{"compound": "BaNbP2O8", "space_group": "C2/m", "system": "+2.25% [100] uniaxial strain, lateral dimensions fixed", "method": "HSE06", "remark": "doubtful: a missing or small moment may come from starting with too little spin, or none", "density of states within about 0.4 eV of the Fermi level [states/eV per atom]": 0.168}
{"compound": "Ti2VAu intermetallic", "space_group": "Ama2", "method": "HSE06", "remark": "doubtful: the average over energy may be far from the value at the Fermi level itself, and can even change the other way", "density of states within about 0.2 eV of the Fermi level [states/eV per atom]": 0.602}
{"compound": "ramsdellite titanium dioxide", "space_group": "Pnma", "system": "(100) in-plane biaxial strain of +1.2%", "method": "HSE06", "calculated smallest direct gap [eV]": 4.221, "energy relative to the unstrained cell [meV/atom]": 2.448, "mean in-plane stress, positive in tension [GPa]": 2.846, "experiment": "unstrained TiO2 (anatase, I41/amd): smallest direct gap = 3.5 eV"}
{"compound": "Ag2ZnSnS3Te", "space_group": "Cm", "method": "PBEsol", "remark": "without LO-TO splitting", "highest zone-center phonon frequency [cm-1]": 320}
{"compound": "HfTiNbAu intermetallic", "space_group": "P4mm", "method": "PET-OMat-S (machine-learned potential)", "lowest optical phonon at the zone centre (negative if imaginary) [cm⁻¹]": 94.22}
{"compound": "HfCuSi2", "space_group": "P4/nmm", "method": "PET-OMat-S (machine-learned potential)", "formation energy [eV/atom]": -0.5}
{"compound": "Al2GeTe", "space_group": "I-42d", "system": "+0.75% shear deformation between [100] and [001]", "method": "PBEsol", "remark": "doubtful", "static dielectric constant": 14}
{"compound": "Zr3Cu2NiGa3 intermetallic", "space_group": "P-62m", "method": "PET-OMat-S (machine-learned potential)", "remark": "without LO-TO splitting", "highest zone-center phonon frequency [cm-1]": 236}